Computed values

Formula  Space group  Theory  States at the Fermi level per eV per atom of its element (La 5d)  States at the Fermi level per eV per atom of its element (La 4f)  States at the Fermi level per eV per atom of its element (Ni 3d)  States at the Fermi level per eV per atom of its element (Pd 4d)  States at the Fermi level per eV per atom of its element (Ga 4s)  States at the Fermi level per eV per atom of its element (Ga 4p)
La2NiPd3Ga2  P3m1  r2SCAN meta-GGA  0.59  0.091  0.47  0.16  0.043  0.63